We ran HSE06 (relaxed in HSE06) on O interstitial in amorphous In-Ga-O (In:Ga = 1:5) (at a site where it rests at charge 0 as a peroxide ion, with O bonded to Ga at 1.89 Å, In at 2.19 Å, and O bonded to Ga at 1.92 Å, Ga at 1.99 Å, Fermi level at the conduction band minimum, against ½O2) (remark: a learned potential made the glass; not checked against measurements, and a related check on crystals missed; one site in one model) and found that its formation energy in charge state 0 is 1.11 eV and its formation energy in charge state -2 is -1.89 eV.
When a complex of the C vacancy and a Ga-for-Si substitution (V(C)–Ga(Si)) in 4H-silicon carbide [P6_3mc, no. 186] (hk pair with h on the Si sublattice and k on the C sublattice, net magnetic moment 0 μB when the charge is +1 and 1 μB when it is 0) is calculated with HISS + one-dimensional multiphonon theory with HSE06 coupling (remark: from an extrapolated curve; other routes probably dominate; such values missed their lab check badly, and real capture can be far faster), the direct nonradiative multiphonon electron capture cross section at room temperature, initial charge state +1 is 6e-19 cm².
When Cs adatom on free-standing graphene with a divacancy is calculated with RPBE on r2SCAN+rVV10 geometries (remark: not checked against measurements), the permeation barrier across the sheet, referenced to the landing site is 8.33 eV.
When the reaction Br* + H* → HBr(g) (recombinative desorption) at the two atoms of one dimer (Si-Br and Si-H) on otherwise clean Si(001)-(2×1) surface (surface cell area 2.36 nm²) is calculated with r2SCAN+rVV10, the zero-point energy correction to the reaction energy to the separated products is -0.09 eV.
When the gas-phase reaction SiHMe(OEt)2 + NH3 → SiHMe(NH2)(OEt) + EtOH is calculated with transition-state theory on ωB97M-V//PBE0-D3(BJ) (remark: not checked against measurements; the barrier from the reactants' complex may be much higher), the log10 of the pseudo-first-order rate constant in s⁻¹ at 100 Pa of co-reactant and 200 °C is -11.1, the log10 of the pseudo-first-order rate constant in s⁻¹ at 100 Pa of co-reactant and 300 °C is -8.9 and the log10 of the pseudo-first-order rate constant in s⁻¹ at 100 Pa of co-reactant and 400 °C is -7.3.
We ran rev-vdW-DF2 on Os_Mo point defect in suspended monolayer 2H-MoS2 (remark: not checked against measurements) and found that its zero-charge defect formation energy, elemental metal reservoirs hcp Os and bcc Mo is 3.32 eV.
When the reaction Hf(NMe2)4 → Hf(NMe2)3* + NMe2* (Hf(NMe2)4 = tetrakis(dimethylamido)hafnium) at a full inhibitor layer of 1-octanethiol (bound by OctSH → C8H17S* + ½ H2; 6.1 per nm²), less one molecule per cell, on clean (111) facet of Cu (1.48 nm² slab cell, gas phase at 10 Pa) is calculated with transition-state theory on rev-vdW-DF2//r2SCAN+rVV10 (remark: not checked against measurements; a surface atom is drawn up, over an unknown barrier; from a constrained structure, not a true saddle; the final products' energy is unknown; the inhibitors move aside, over an unknown barrier; with estimated vibrations), the log10(r_net / s⁻¹) per site at 150 °C, competing reactions neglected is -86.4, the log10(r_net / s⁻¹) per site at 250 °C, competing reactions neglected is -70.9 and the log10(r_net / s⁻¹) per site at 350 °C, competing reactions neglected is -60.4.
When wurtzite AlN with Zn on 16.7% of the cation sites and Zr on 16.7% of the cation sites ((0001) film at 0% biaxial strain, one quasi-random Al32Zn8Zr8N48 cell) is calculated with GGA-PBEsol (remark: not checked against measurements), the basal-plane static dielectric constant at fixed strain is 10.69 and the static relative permittivity εr along c at constant strain is 14.91.